DFT results

Within DFT (LDA), a (0001) slab of ω-hafnium metal (t_film = 16.2 Å) is found to have a work function Φ of 3.50 eV. Experimentally, Hf (P63/mmc) has a work function of 3.9 eV (commercially pure, 0.2-3% Zr). A (001) slab of alpha-moly disilicide in I4/mmm, tetragonal (t_film = 7.8 Å) was studied in DFT-PBEsol, where its work function Φ equals 4.50 eV. In experiments on MoSi2 (I4/mmm), the work function is 4.73 eV. The (11-20) surface of rhombohedral Sb in R-3m (8.8 Å film) was studied in PBE+D4, where its work function Φ equals 4.37 eV. Experimentally, Sb (rhombohedral, R-3m) has a work function of 4.55 eV. A (001) slab of C3 Ta2 Ti1 in Immm, orthorhombic (t_film = 18.8 Å) was studied in DFT-PBE, where its work function Φ equals 4.03 eV. A (0001) slab of hcp cobalt metal (t_film = 17.8 Å) was studied in DFT-PBE, where its work function Φ equals 4.97 eV. In experiments on it, the work function is 5.2 eV (single crystal, (0001) face, angle-resolved photoemission). Within r2SCAN+rVV10, the (100) surface of OsO2 in P42/mnm (8.9 Å film) is found to have a work function Φ of 5.50 eV. Within TPSS, substitutional As on the S site (As_{S}) (site 3 of 3) in a sheet of Hf4 S10 Zr1 (dopant: As, 10%) is found to have a work function Φ of 6.26 eV. A sheet of Ge1 Se2 Sn1 Te2 was studied in PBE+SOC, where its work function Φ equals 5.19 eV. Within DFT-PBE, a (001) slab of Pt1 Si1 Zr1 in Pnma, orthorhombic (t_film = 7.6 Å) is found to have a work function Φ of 3.88 eV. Substitutional Fe on the Mo site (Fe_{Mo}) in a sheet of MoSe2 (molybdenum(IV) selenide) (in-plane biaxial strain ε = +0.5%, substitution fraction 1/12) was studied in DFT-PBEsol, where its work function Φ equals 4.57 eV. A (010) slab of Ca1 O4 Zn3 in Amm2, orthorhombic (t_film = 7.8 Å) was studied in PBEsol+D3(BJ) (remark: doubtful: the cell's symmetry or starting geometry may have kept it from a lower structure), where its work function Φ equals 5.29 eV. Within DFT-PBEsol, a (001) film of TiSi2 (titanium disilicide) (thickness ~7 Å, V replacing the outermost Si atoms) is found to have a work function Φ of 4.42 eV. The (010) surface of TiPdSi2 in P21/m (7.0 Å film) was studied in DFT-PBEsol, where its work function Φ equals 4.54 eV. Within DFT-PBE, a (100) slab of As3 Ca2 Cs1 Rb4 in I4/mmm, tetragonal (t_film = 10.9 Å) is found to have a work function Φ of 2.06 eV. A (110) film of InTe (about 11 Å thick, with Ge for the outermost In) was studied in DFT-PBE, where its work function Φ equals 4.49 eV. Within DFT (LDA), a sheet of Mo1 Se1 Te3 W1 (remark: doubtful) is found to have a work function Φ of 4.70 eV.